Calculated properties

vacant O site with NH introduced, near the interface of amorphous Al$_{2}$O$_{3}$ on amorphous InGaZnO$_{4}$, 2.0 Å from interface 1 on the amorphous Al$_{2}$O$_{3}$ side by HSE06 (remark: one site in one model; a metastable level; the glass itself may hold the carrier; this method missed its lab check) → transition level above valence band of amorphous InGaZnO4 (+1/0) 0.97 eV
O vacancy with 2 N replacing 2 neighboring O near the a-SiO$_{2}$/a-InGaZnO$_{4}$ interface (model 2), 1.2 Å from interface 1 on the amorphous InGaZnO$_{4}$ side by HISS (remark: one site in one model; a metastable level in HSE06; includes a wider rearrangement of the stack; the same calculation in HSE06 missed its lab check) → transition level above valence band of amorphous InGaZnO4 (+3/+2) 1.36 eV
complex of an O vacancy and 2 substitutional Y (replacing 2 neighboring Hf) close to the amorphous HfO$_{2}$/amorphous InGaZnO$_{4}$ interface, 0.0 Å from interface 1 on the amorphous HfO$_{2}$ side by HSE06 (remark: one site in one model; one charge is only metastable; a nearby site is lower; a lower state of another sort isn't counted; includes a wider rearrangement of the stack; this method missed its lab check) → transition level above valence band of amorphous InGaZnO4 (0/-1) 4.64 eV, transition level above valence band of amorphous InGaZnO4 (0/-2) 3.59 eV